We ran r²SCAN on ordered Ta0.5Nb0.5N in Cm, #8 (remark: doubtful) and found that its ΔH_f is -1.33 eV per atom.

We ran GGA-PBEsol on FeTiLa2O6 in Fm-3m, #225 (remark: doubtful: it includes the strain energy of another functional's geometry) and found that its ΔH_f is -2.91 eV per atom.

We ran GGA-PBE on Al4NAsSb2 in R3m, #160 (remark: doubtful: it includes the strain energy of another functional's geometry) and found that its ΔH_f is -0.11 eV per atom.

We ran MACE-MPA-0 (machine-learned potential) on GaAlSc2Sb4 in P3m1, #156 and found that its ΔH_f is -0.25 eV per atom.

We ran optB86b-vdW on SnVS3Se in P3m1, #156 (remark: doubtful: it includes the strain energy of another functional's geometry) and found that its ΔH_f is -0.63 eV per atom.

We ran PET-OMAD-S (machine-learned potential) on GaIn2PSb2 in I-4m2, #119 and found that its ΔH_f is -0.11 eV per atom.

We ran r²SCAN on OsMnVHf in F-43m, #216 and found that its ΔH_f is -0.29 eV per atom.

When HfSiC2 in P6_3mc, #186 is calculated with GGA-PBEsol, the ΔH_f is -0.03 eV per atom.

When Ga3Ir4Si in Im-3m, #229 is calculated with PET-MAD-S 1.6 (machine-learned potential), the ΔH_f is -0.41 eV per atom.

We ran PET-OMat-S (machine-learned potential) on PbSi5Ge6 in P3m1, #156 and found that its ΔH_f is 0.11 eV per atom.

When ordered InP0.625As0.375 in Pm, #6 is calculated with PET-OMat-S (machine-learned potential), the ΔH_f is -0.22 eV per atom.

When BiLiI4 in C2/m, #12 is calculated with MACE-MPA-0+D3(BJ) (machine-learned potential), the ΔH_f is -1.05 eV per atom.